BeBrCl in Pbam, #55, -3% strain applied along the [001] axis by PBE+D3(BJ) -> static relative permittivity 3.8